Q: What does r2SCAN give for Fe13O30Ti7 (P1)?
A: The total magnetic moment per atom is 0.00 Bohr magnetons per atom.

Task: estimate the r2SCAN+rVV10 result for Rb3Hg4Bi2 (C2/m).
Answer: total magnetic moment per atom 0.00 Bohr magnetons per atom